Calculated properties

[PBEsol + Landauer transport] Ru occupying the Ni sublattice at the Σ9 (221)[1-10] symmetric tilt boundary of CsCl-structured NiAl, 4.06 at/nm² of solute (remark: the same calculation in r2SCAN missed its lab check on pure metals' clean boundaries; a lower structure may exist; the solute hardly binds there; the solute's site lies off the boundary plane; may not be converged): solute contribution to the specific grain boundary resistance = 0.030 fΩ m², specific resistance = 1.10 fΩ m², mean probability of electron backscattering at the interface = 53.9 %, Landauer conductance per unit cross-sectional area = 0.4914 ×10¹⁵ S/m²
[PBEsol + Landauer transport] tin at the symmetric [-111] tilt boundary Σ7 (321) of bcc molybdenum, solute in place of Mo, solute density per area 1.08 nm⁻² (remark: the same calculation in r2SCAN missed its lab check on pure metals' clean boundaries; may not be converged): solute contribution to the specific grain boundary resistance = 0.055 fΩ m², specific resistance = 0.793 fΩ m², mean probability of electron backscattering at the interface = 49.4 %, Landauer conductance per unit cross-sectional area = 0.6233 ×10¹⁵ S/m²
[r2SCAN + Landauer transport] W substituting for Si at the (113) twin boundary in C54 TiSi2, 1.4 solute atoms per nm², with a the shortest axis and c the longest (remark: this method missed its lab check on pure metals' clean boundaries; may not be converged): solute contribution to the specific grain boundary resistance = 0.040 fΩ m², specific resistance = 1.72 fΩ m², mean probability of electron backscattering at the interface = 50.8 %, Landauer conductance per unit cross-sectional area = 0.2959 ×10¹⁵ S/m²
[LAK + Landauer transport] bcc W Σ13(431)[-111] symmetric tilt GB with B solute, interstitial occupancy, solute areal density of 3.91×10¹⁴ cm⁻² (remark: the same calculation in r2SCAN missed its lab check on pure metals' clean boundaries; the solute changed the boundary's structure; the functionals differ widely on the added resistance; may not be converged): solute contribution to the specific grain boundary resistance = -0.28 fΩ m², specific resistance = 1.62 fΩ m², mean probability of electron backscattering at the interface = 53.7 %, Landauer conductance per unit cross-sectional area = 0.3324 ×10¹⁵ S/m²
[PBEsol with spin–orbit coupling + Landauer transport] Mg at the (221)[1-10] Σ9 STGB of fcc Ir, solute in place of Ir, solute density per area 1.13 nm⁻² (remark: the same calculation in r2SCAN missed its lab check on pure metals' clean boundaries; may not be converged): solute contribution to the specific grain boundary resistance = 0.080 fΩ m², specific resistance = 0.752 fΩ m², mean probability of electron backscattering at the interface = 58.5 %, Landauer conductance per unit cross-sectional area = 0.7777 ×10¹⁵ S/m²
[PBEsol + Landauer transport] Ni at the [1-10]-tilt Σ11 (332) symmetric grain boundary in fcc Cu, solute in place of Cu, solute density per area 3.34 nm⁻² (remark: the same calculation in r2SCAN missed its lab check on pure metals' clean boundaries; the solute hardly binds there; the solute's site lies off the boundary plane; may not be converged): solute contribution to the specific grain boundary resistance = 0.038 fΩ m², specific resistance = 0.219 fΩ m², mean probability of electron backscattering at the interface = 19.8 %, Landauer conductance per unit cross-sectional area = 0.9008 ×10¹⁵ S/m²
[LAK + Landauer transport] F solute at the (10-13)[1-210] STGB in hcp Ru, solute in place of Ru, solute density per area 4.5 nm⁻² (remark: the same calculation in r2SCAN missed its lab check on pure metals' clean boundaries; may not be converged): solute contribution to the specific grain boundary resistance = 0.343 fΩ m², specific resistance = 0.661 fΩ m², mean probability of electron backscattering at the interface = 53.9 %, Landauer conductance per unit cross-sectional area = 0.8153 ×10¹⁵ S/m²
[PBEsol + Landauer transport] C11b MoSi2 (112)[1-10] symmetric tilt GB with Ru on Mo sites, 1.22 at/nm² of solute (remark: the same calculation in r2SCAN missed its lab check on pure metals' clean boundaries; the functionals differ widely on the added resistance; may not be converged; sensitive to the cell, as the crystal has few channels): solute contribution to the specific grain boundary resistance = 1.3 fΩ m², specific resistance = 15.0 fΩ m², mean probability of electron backscattering at the interface = 68.4 %, Landauer conductance per unit cross-sectional area = 0.04557 ×10¹⁵ S/m²
[PBEsol + Landauer transport] Ru occupying the Al site at the (211) twin boundary in θ-CuAl2, 1.36 at/nm² of solute (remark: the same calculation in r2SCAN missed its lab check on pure metals' clean boundaries; may include another fault beside the boundary; may not be converged): solute contribution to the specific grain boundary resistance = 0.166 fΩ m², specific resistance = 1.03 fΩ m², mean probability of electron backscattering at the interface = 50.5 %, Landauer conductance per unit cross-sectional area = 0.4888 ×10¹⁵ S/m²
[LAK + Landauer transport] W at the Σ7(321)[-111] symmetric tilt GB in fcc Rh, solute in place of Rh, solute density per area 3.7 nm⁻² (remark: the same calculation in r2SCAN missed its lab check on pure metals' clean boundaries; the solute hardly binds there; the solute's site lies off the boundary plane; may not be converged): solute contribution to the specific grain boundary resistance = 0.174 fΩ m², specific resistance = 0.669 fΩ m², mean probability of electron backscattering at the interface = 60.9 %, Landauer conductance per unit cross-sectional area = 0.9102 ×10¹⁵ S/m²
[PBEsol + Landauer transport] Mn substituting for Si at the Σ9 (221)[1-10] symmetric tilt grain boundary of fluorite CoSi2, 0.79 at/nm² of solute (remark: the same calculation in r2SCAN missed its lab check on pure metals' clean boundaries; what a magnetic solute adds depends strongly on the functional; the functionals differ on the solute's moment; may not be converged): solute contribution to the specific grain boundary resistance = 0.79 fΩ m², specific resistance = 2.68 fΩ m², mean probability of electron backscattering at the interface = 68.7 %, Landauer conductance per unit cross-sectional area = 0.2561 ×10¹⁵ S/m²